{"compound": "InTiZr", "space_group": "P63/mmc", "method": "PET-OMat-S (machine-learned potential)", "elastic constant C44 [GPa]": 51.00, "Poisson's ratio (Hill average)": 0.282, "longitudinal speed of sound in a polycrystal [km/s]": 4.873, "transverse speed of sound in a polycrystal [km/s]": 2.686, "elastic Debye temperature [K]": 325.3}
{"compound": "CrCu5", "space_group": "Cmmm", "method": "optB88-vdW", "remark": "not the ground state", "density of states within about 0.2 eV of the Fermi level [states/eV per atom]": 0.466, "spin polarisation near the Fermi level [%]": -0.62, "largest spin moment on one atom [μB]": 3.270}